DFT results

When O substituting for N (site 3 of 3) in Ti8Al2CN5 (space group P-3m1) (5% O) is calculated with PBEsol+DMFT, the maximum long-time d-shell magnetic moment in the paramagnetic phase is 0.114 μB and the largest instantaneous d-shell magnetic moment is 1.537 μB.
When a (101) thin film of ZrCo2Ni4 (about 11 Å thick (on the ordered crystal's own axes), with Pt for the outermost Ni) is calculated with PBEsol+DMFT, the maximum long-time d-shell magnetic moment in the paramagnetic phase is 0.912 μB, the largest instantaneous d-shell magnetic moment is 1.660 μB and the quasiparticle mass renormalization is 2.049.
When the (110) surface plane of MgNbCo2 (space group Fm-3m) (4.2 Å film) is calculated with PBEsol+DMFT, the maximum long-time d-shell magnetic moment in the paramagnetic phase is 0.199 μB, the largest instantaneous d-shell magnetic moment is 1.792 μB and the quasiparticle mass renormalization is 1.350.
When the (100) surface of Ni5Ge (space group C2/m) (3.7 Å film) is calculated with PBEsol+DMFT, the maximum long-time d-shell magnetic moment in the paramagnetic phase is 0.359 μB, the largest instantaneous d-shell magnetic moment is 1.008 μB and the quasiparticle mass renormalization is 2.574.
We ran PBEsol+DMFT on Al_Ga in MnFeNiGa (space group F-43m) (1 in 8) and found that its maximum long-time d-shell magnetic moment in the paramagnetic phase is 3.221 μB and its largest instantaneous d-shell magnetic moment is 3.453 μB.
When the (11-20) surface plane of SrNiCu2 (space group R-3m) (4.1 Å film) is calculated with PBEsol+DMFT, the maximum long-time d-shell magnetic moment in the paramagnetic phase is 0.284 μB, the largest instantaneous d-shell magnetic moment is 0.944 μB and the quasiparticle mass renormalization is 1.607.
When Ag2MnAlS4 (space group C2) is calculated with PBEsol+DMFT, the maximum long-time d-shell magnetic moment in the paramagnetic phase is 4.254 μB and the largest instantaneous d-shell magnetic moment is 4.341 μB.
When Mn_Ir in FeIr2Zn (space group P4/mmm) (1 in 16) is calculated with PBEsol+DMFT, the maximum long-time d-shell magnetic moment in the paramagnetic phase is 3.148 μB and the largest instantaneous d-shell magnetic moment is 3.398 μB.